Simulation summary

monoclinic TiSiAs$_2$O (Cm) was studied in SevenNet-0 (machine-learned potential) (remark: doubtful: it relaxed to a cell whose proportions differ from the given one's by over 8%), where its maximum zone-centre vibrational frequency of the computational cell equals 737.8 cm⁻¹.
orthorhombic AgHgS (Cmcm) was studied in PET-OMAD-S (machine-learned potential) (remark: doubtful: it relaxed to a cell whose proportions differ from the given one's by over 8%), where its maximum zone-centre vibrational frequency of the computational cell equals 331.1 cm⁻¹.
Within PET-OMat-S (machine-learned potential), trigonal KPtS$_6$I (P$\bar{3}$1m) is found to have a maximum zone-centre vibrational frequency of the computational cell of 338.4 cm⁻¹ and an energy relative to the P312 ordering of 36.59 meV per atom.
Within LDA, a freestanding sheet of zinc monoxide is found to have a maximum zone-centre vibrational frequency of the computational cell of 590.0 cm⁻¹.
Within PET-OMat-S (machine-learned potential), MnNi2Si (Pm-3m) (remark: not the ground state) is found to have a maximum zone-centre vibrational frequency of the computational cell of 363.3 cm⁻¹ and an energy relative to the Fm$\bar{3}$m ordering of 66.74 meV per atom.
monoclinic CrVCN (Cm) was studied in MACE-MPA-0 (machine-learned potential) (remark: not the ground state), where its maximum zone-centre vibrational frequency of the computational cell equals 614.1 cm⁻¹.
Within PBEsol, rhombohedral CuNbO$_3$ (R$\bar{3}$c) (6 GPa) is found to have a maximum zone-centre vibrational frequency of the computational cell of 811.2 cm⁻¹.
orthorhombic stannous sulfide (Imm2) (under biaxial strain of +2.4% in the (010) plane) was studied in rev-vdW-DF2 (remark: doubtful), where its maximum zone-centre vibrational frequency of the computational cell equals 174.3 cm⁻¹ and its E(ε) − E(0) equals 7.740 meV per atom.